Computed values

Q: What does ωB97X-D3(BJ) give for the saddle point for the gas-phase Nb(OH)3Cl2 + H2O → Nb(OH)4Cl + HCl protonolysis reaction (spin multiplicity 1, reaction step 1/2)?
A: The Nb–Cl separation for the bond that undergoes scission in the reaction is 3.28 Å, the MBO(Nb–Cl) for the bond broken during the reaction is 0.30, the H–O separation for the bond that undergoes scission in the reaction is 1.01 Å, the MBO(H–O) for the bond broken during the reaction is 0.81, the Nb–O distance (bond formed in the reaction) is 2.23 Å and the Nb-O MBO (bond formed on reaction) is 0.44.

Task: estimate the ωB97X-D3(BJ) result for the gas-phase ligand exchange NbI5 + TiCl4 → NbClI4 + TiCl3I.
Answer: newly formed Nb–Cl bond distance in product 1 2.30 Å, Mayer bond order of the first product's new niobium–chlorine bond 1.17, first product's Hirshfeld charge on niobium 0.51 e, Ti-I bond length in the second product (bond formed by the reaction) 2.50 Å, Mayer bond order of the second product's new titanium–iodine bond 1.30 and Hirshfeld partial charge q(Ti) in the second product 0.36 e